First-principles data

Crystal & Theory & Remark & log10 of the forward rate constant in s⁻¹ at 200 °C & log10 of the forward rate constant in s⁻¹ at 300 °C & log10 of the forward rate constant in s⁻¹ at 400 °C & Base-10 logarithm of the per-site reverse rate constant in s⁻¹ at 300 °C and unit coverages \\
\hline
the reaction AlH2(N(CH3)3)* → AlH(N(CH3)3)* + H* on Ru(0001) & harmonic transition-state theory on rev-vdW-DF2 & this method missed its lab check on barriers & 12.8 & 13.0 & 13.1 & 12.4 \\
the reaction RhCp(CO)* → Rh(CO)* + (Cp)* on Rh(111) & harmonic transition-state theory on optB88-vdW//rev-vdW-DF2 & the same calculation in rev-vdW-DF2 missed its lab check on barriers; DFT didn't follow the whole path & 6.6 & 7.8 & 8.6 & 7.1 \\
reaction C2* → 2 C* on Si-terminated hexagonal MoSi2(10-11) & harmonic transition-state theory on RPBE//rev-vdW-DF2 & the surface itself rearranges; a lower path, on which other bonds change too, may exist & -7.9 & -4.2 & -1.5 & -9.7 \\
the reaction SiH2CH2CHCH2* → SiHCH2CHCH2* + H* on Si-terminated CoSi2(111) & harmonic transition-state theory on RPBE//rev-vdW-DF2 & - & 10.4 & 10.8 & 11.1 & 8.4 \\